First-principles data

the study of a defect in HSE06 (with r2SCAN+rVV10's lattice and size correction) run on Y₂P₄O₁₃ in C2/c, #15, fluorine on the oxygen site (F_O) finished: dopant donor level below the CBM (HSE06) = 3.74 eV, defect acceptor ionization energy E_A − E_V calculated with HSE06 = 3.79 eV, HSE06 depth of the defect's deepest level from the nearer band edge = 3.74 eV